- CsNaPdH2 (I4mm), +1.5% biaxial strain in the (001) plane, other dimensions held: HSE computed E<sub>g</sub>^dir 1.635 eV
- anti-Ruddlesden-Popper Ca<sub>4</sub>OSb<sub>2</sub> (I4/mmm, tetragonal): HSE computed E<sub>g</sub>^dir 1.866 eV
- yttrium(III) selenide (R-3c, rhombohedral): DD-r²SCANH+SOC computed E<sub>g</sub>^dir 3.411 eV
- CdS<sub>2</sub>Zn (P-4m2, tetragonal): GW (G₀W₀@HSE06) computed E<sub>g</sub>^dir 2.969 eV
- beryllium oxide (P4<sub>2</sub>/mnm, tetragonal), +2.4% (100) biaxial strain: GGA-PBEsol computed E<sub>g</sub>^dir 6.721 eV; vs expt.: unstrained BeO (P63mc): band gap 10.59 eV (ground-state structure, not zinc-blende)
- AsNbRu (F-43m, cubic): revPBE0 computed E<sub>g</sub>^dir 3.185 eV
- BCa<sub>3</sub>O<sub>3</sub>Sb (P6<sub>3</sub>/mmc, hexagonal): RS-DDH computed E<sub>g</sub>^dir 3.635 eV
- Cs2KAlH6 (Fm-3m): HSE computed E<sub>g</sub>^dir 4.353 eV
- Ba<sub>3</sub>O<sub>4</sub>Pt (I4/mmm, tetragonal): DD-r²SCANH computed E<sub>g</sub>^dir 3.486 eV
- chalcopyrite-type zinc germanium phosphide, shear strain of +2.25% between the [100] and [001] directions: HSE computed E<sub>g</sub>^dir 2.001 eV; vs expt.: unstrained ZnGeP2 (I-42d): smallest direct gap 2.39 eV (300 K, reflectance spectra)
- GaBrI2 (C2/m), at 1.5 GPa: HISS+SOC computed E<sub>g</sub>^dir 3.523 eV
- Al<sub>2</sub>As<sub>3</sub>In<sub>3</sub>P<sub>2</sub> (R3m, rhombohedral), +0.5% (0001) biaxial strain: HSE computed E<sub>g</sub>^dir 1.223 eV, total energy per atom referenced to zero strain 0.573 meV atom⁻¹, average in-plane stress (σ<sub>xx</sub> + σ<sub>yy</sub>)/2 (tensile > 0) 0.726 GPa
- Ba2TiZrO6 (Amm2): DD-PBE0 computed E<sub>g</sub>^dir 4.961 eV
- gallium nitride (R3m, rhombohedral), -1.6% (0001) biaxial strain: GGA-PBEsol computed E<sub>g</sub>^dir 1.841 eV; vs expt.: unstrained GaN (2H, P63mc): band gap 3.4 eV
- calcium nitride chloride (P6<sub>3</sub>/mmc, hexagonal): HSE computed E<sub>g</sub>^dir 3.613 eV
- MoTe<sub>8</sub>W<sub>3</sub> (P-6m2, hexagonal): HSE computed E<sub>g</sub>^dir 1.245 eV